Simulation summary

Sc2NiAl4Si3 in P-3m1, #164 by r2SCAN -> volume per atom 18 A^3/atom
CaFeOSe in Pnma, #62 by r2SCAN -> heat of formation -1.8 eV per atom
YCuMgSe2S in Cmcm, #63 by HSE06 -> computed energy band gap 1.9 eV
Li2Cu5S5 in P3m1 by r2SCAN -> heat of formation -0.5 eV per atom
WRe2C in P-6m2, #187 by r2SCAN -> heat of formation 0.1 eV per atom
Rb2ZnSiTe4 in I-42m, #121 by r2SCAN -> volume per atom 34 A^3/atom
Dy2SiTe in C2/m, #12 by PBEsol -> volume per atom 26 A^3/atom
ScV4C5 in R-3m, #166 by r2SCAN -> volume per atom 9 A^3/atom
Cs3(OH)3·2H2O in Amm2, #38 by r2SCAN -> volume per atom 14 A^3/atom
BaVO2 in P4/mmm by r2SCAN+U -> heat of formation -2.4 eV per atom
PbFe2O4·H2O in Cm, #8 by r2SCAN+rVV10 -> computed energy band gap 2.5 eV
ThRuAs in P4/nmm, #129 by the learned potential PET-MAD, at its own relaxed structure and not DFT's -> MLFF-relaxed volume 20.48 A^3/atom, formation energy ΔEf predicted by a machine-learned interatomic potential (MLIP) for its own relaxed structure -0.912 eV per atom, MLIP E_hull (MLIP-relaxed structure) 144 meV/atom